First-principles data

formula	symmetry	system	method	remark	ΔH_f [eV atom⁻¹]
orthorhombic InAuSe	Cmme, #67	-	SevenNet-0 (machine-learned potential)	-	-0.10
monoclinic Pb2ZrRuO6	C2/m, #12	-	MS2	doubtful: it includes the strain energy of another functional's geometry	-1.89
rhombohedral Si7Ge3Sn4	R3m, #160	-	GGA-PBE	doubtful: it includes the strain energy of another functional's geometry	0.16
orthorhombic CoFe7B4	Cmm2, #35	-	GGA-PBEsol	-	-0.37
La2PdNiGa4	Amm2	-	GGA-PBEsol	-	-0.71
trigonal RhCu2	P-3m1, #164	-	r²SCAN	-	0.03
PtAu	Pm-3m	-	PET-OMAD-S (machine-learned potential)	-	0.14
CuSnO2	P4mm	-	DFT-LDA	doubtful: it includes the strain energy of another functional's geometry	-1.01
trigonal ordered InSe0.75S0.25	P-3m1, #164	P-3m1 ordering, 0% unlike pairs	PET-OMAD-S+D3(BJ) (machine-learned potential)	-	-0.46
monoclinic ordered In0.5Ga0.25Al0.25Sb	Cm, #8	-	GGA-PBEsol	-	-0.08
rhombohedral Cr3FeSi4	R3, #146	-	GGA-PBE	-	-0.34
BaSnO2Te	P4/mmm	-	r2SCAN+D3(BJ)	-	-1.28
orthorhombic ordered PtGe0.5Si0.5	Pmn2_1, #31	-	r2SCAN+SOC	doubtful: it includes the strain energy of another functional's geometry	-0.54
YLuSi2O7	C2	-	MS2	doubtful: it includes the strain energy of another functional's geometry	-3.21
Gd5Co2In4	Pbam	-	PBE+U	-	-0.40
orthorhombic B4N3Sb	Pmm2, #25	-	r2SCAN+D3(BJ)	doubtful: it includes the strain energy of another functional's geometry	0.06